Simulation summary

PBEsol predicts that tetragonal AlGa2P3 (space group I-4m2) (+3% biaxial strain in the (001) plane) (remark: doubtful) has a mean electronic relative permittivity of 10.12 and a long-wavelength refractive index (mean over directions) of 3.181.
PBE+D3(BJ) predicts that trigonal Ga3InSSe3 (space group P3m1) (remark: doubtful) has a mean electronic relative permittivity of 7.903.
PBE+D3(BJ) predicts that γ-indium sulphide (-1% biaxial strain in the (0001) plane) (remark: doubtful) has a mean electronic relative permittivity of 7.920 and a long-wavelength refractive index (mean over directions) of 2.814. In the lab, In2S3 (γ, P-3m1) shows a refractive index of 3.06 (300 K, As-doped). In the lab, unstrained In2S3 (I41/amd) shows an electronic permittivity of 6.5.
LDA predicts that Cs2AgYF6 (space group Fm-3m) has a mean electronic relative permittivity of 2.661, a long-wavelength refractive index (mean over directions) of 1.631 and a birefringence (extraordinary less ordinary index) of 0.000.